Computed values

EV93 predicts that C6H12N2PdS4 (P-1, #2) (at 3 GPa) (remark: doubtful) has a mean electron mass of 1.49 electron masses.